Simulation summary

formula	symmetry	functional	result
UTa3O10	Fddd	HSE	computed direct band gap 3.26 eV
monoclinic Sn₃Zn₂Au₄	C2/m	r²SCAN	small-sphere absorption in water over the 400–700 nm range 10 μm²/μm³; small-sphere absorption in water over the 700–1350 nm range 2.5 μm²/μm³